Simulation summary

[DFT (PBEsol)] tetragonal Co₃Mn₂Al₂Ni intermetallic (P4̄m2): mean atomic volume = 11.3 Å³/atom